Compound & Symmetry & Case & Method & Remark & Result \\
\hline
W5Si2 & P4/mmm & - & r2SCAN & - & ΔH$_{f}$ 0.1 eV per atom \\
SnIr$_{2}$O$_{7}$ & P2$_{1}$/c, monoclinic & - & r²SCAN+rVV10 & - & ΔH$_{f}$ -1.1 eV per atom \\
CaCo$_{2}$P$_{2}$ & P4/nmm, tetragonal & - & r2SCAN & the magnetic order is undecided & net spin moment 0.0 Bohr magnetons per atom \\
Ba$_{2}$NiThO$_{6}$ & C2/m, monoclinic & - & HSE06 & - & computed E$_{g}$ 3.0 eV \\
HfTa$_{2}$Sn$_{3}$ & C2/m, monoclinic & - & r2SCAN & - & ΔH$_{f}$ -0.2 eV per atom \\
ZrFeSn$_{2}$ & Pbam, orthorhombic & - & r2SCAN & - & cell volume per atom 20 Å³/atom \\
CuCoB2O5 & P-1, no. 2 & - & r²SCAN+U & - & net spin moment 0.0 Bohr magnetons per atom \\
Ba$_{2}$CuZrN$_{3}$ & Cmce, orthorhombic & - & r2SCAN & - & ΔH$_{f}$ -1.0 eV per atom \\
MnInSi & P21 & - & r2SCAN & - & net spin moment 0.0 Bohr magnetons per atom \\
Fe$_{8}$NH & P4/mmm, tetragonal & - & r2SCAN & - & cell volume per atom 10 Å³/atom \\
Cu6B12O25 & C2 & - & r²SCAN+U & - & ΔH$_{f}$ -2.1 eV per atom \\
Cu$_{2}$SiO$_{5}$ & P4/nmm, tetragonal & - & r2SCAN & - & cell volume per atom 11 Å³/atom \\
MnInAl$_{2}$ & Cmcm, orthorhombic & - & r2SCAN & the magnetic order is undecided & net spin moment 0.0 Bohr magnetons per atom \\
YThAu$_{2}$InSn & P$\bar{4}$m2, tetragonal & - & HSE06 & - & computed E$_{g}$ 0.3 eV \\
NbCo2 & I4/mmm & - & r²SCAN+rVV10 & - & mass per unit volume 8.75 g/cm^3; E$_{coh}$ 5.62 eV per atom; total DOS at the Fermi energy 0.568 per eV per atom \\
YMgCu$_{4}$ & Cmmm, orthorhombic & (010) face & r2SCAN & - & surface formation energy 1.3 J m-2 \\
Mg$_{2}$CoO$_{4}$ & Cmmm, orthorhombic & - & r²SCAN+U & - & ΔH$_{f}$ -2.2 eV per atom \\
NbMnFeAl & F$\bar{4}$3m, cubic & (210) face & r2SCAN & - & work function φ 4.0 eV \\
MnP-type PtGe & Pnma & (101) surface & r2SCAN & - & work function φ 5.0 eV \\
LiFe2AlSi2 & P4mm & - & r2SCAN & - & net spin moment 0.7 Bohr magnetons per atom \\
YFeAl & Pnma & double counting: fixed, bands: pbesol, kelvin: 600 & PBEsol+DMFT at 600 K with a fixed double counting, paramagnetic & - & computed paramagnetic-phase band gap from dynamical mean-field theory 0.0 eV; DFT+DMFT mass enhancement factor 2.39; electronic specific heat coefficient γ per formula unit from dynamical mean-field theory 19.4 mJ/(mol K²); largest long-lived local moment along one axis in paramagnetic DMFT 1.43 Bohr magnetons; highest DMFT-calculated instantaneous local moment along the quantization axis 2.16 Bohr magnetons \\
Ga$_{3}$ZrO$_{6}$ & Pnnm, orthorhombic & - & r2SCAN & - & net spin moment 0.0 Bohr magnetons per atom \\
CrTiO4 & Cmmm & - & r2SCAN & - & maximum on-site magnetic moment 1.84 Bohr magnetons; J$_{s}$ 0.39 T; magnitude of the spin polarisation P at the Fermi energy 100 %; energy change from FM to the most stable non-FM ordering 24 meV per magnetic atom \\
Co$_{4}$Ga & R$\bar{3}$m, rhombohedral & - & r2SCAN & - & cell volume per atom 11 Å³/atom \\
CoGaGe$_{2}$ & P$\bar{3}$m1, trigonal & - & r2SCAN & - & computed E$_{g}$ 0.0 eV \\
SiS$_{3}$ & P2$_{1}$/c, monoclinic & - & r²SCAN+rVV10 & - & ΔH$_{f}$ -0.5 eV per atom \\
TiMn$_{2}$Rh & Cmcm, orthorhombic & - & r2SCAN & - & ΔH$_{f}$ -0.4 eV per atom \\
LaFe$_{4}$Al$_{8}$ & P1, triclinic & - & r2SCAN & - & maximum on-site magnetic moment 2.81 Bohr magnetons; J$_{s}$ 0.00 T; magnitude of the spin polarisation P at the Fermi energy 0.00 %; energy change from FM to the most stable non-FM ordering -4 meV per magnetic atom \\
HgBH$_{4}$ & P4$_{2}$/mnm, tetragonal & - & HSE06 & - & computed smallest direct gap 4.42 eV \\
Gd$_{4}$NiCr$_{2}$TiO$_{12}$ & P$\bar{1}$, triclinic & - & PBEsol & - & ΔH$_{f}$ -2.9 eV per atom \\
Mn$_{2}$Pd$_{2}$B & P4/mmm, tetragonal & (001) face & r2SCAN & perhaps lowered by a distortion & surface formation energy 1.3 J m-2 \\
Fe$_{3}$Co$_{5}$NiGe$_{3}$ & P3m1, trigonal & - & r2SCAN & - & cell volume per atom 12 Å³/atom \\